Calculated properties

Compound, Case, Functional, Remark, Binding energy E_b of the chlorine 2p3/2 level with respect to the vacuum level of the surface without adsorbates (calibrated to one measured line) [eV]
bare Cu2O(111), "Cl atom (bonded to Cu of the surface) of reacted SiHCl3 (split into Cl2HSi (on Cu and O) and Cl (on Cu)), coverage 0.81 per nm²", r2SCAN ΔSCF on r2SCAN+rVV10 geometries, "its lab check passed, but had no case like this; another termination may be more stable; the surface is metastable, as it has a lower form; includes a rearrangement of the slab; other products may be lower", 203.13
fluorinated wurtzite ZnO(101̄0) with 11.9 F per nm², "Cl atom (bonded to Hf, and to 2 Zn of the surface) of intact adsorbed HfCl4, coverage = 0.75/nm2", r2SCAN ΔSCF on r2SCAN+rVV10 geometries, "its lab check passed, but had no case like this; the surface is metastable, as it has a lower form; at best metastable, as a reacted form is lower; a bond of the surface opens", 206.04
β-Si₃N₄(0001) termination carrying 6.0 NH₂ + 6.0 NH per nm², "Cl atom (in Cl5H5HfN3Si2; bonded to Si; Cl-Si 2.04 Å; one of 4 alike) of the adsorbed product of the step Hf-N-H* + Si2Cl6 → Hf-N-Si(SiCl3)Cl2* + HCl (earlier: HfCl4 binds at N-H and loses Cl as HCl, then NH3 replaces the grafted group's Cl with NH2, releasing HCl (three times); SiCl3 = trichlorosilyl), coverage = 0.67/nm2", PBEsol ΔSCF on r2SCAN+rVV10 geometries, "its lab check passed, but had no case like this; the product may have lower forms", 203.33
pristine hexagonal La₂O₃(0001), "Cl atom (bonded to 2 La of the surface) of reacted SiHCl3 (split into Cl2HSi (on La and O) and Cl (on La)), coverage = 0.83/nm2", HSE06 ΔSCF on r2SCAN+rVV10 geometries, "its lab check passed, but had no case like this; other products may be lower; a little less sure, as it converged slowly", 202.40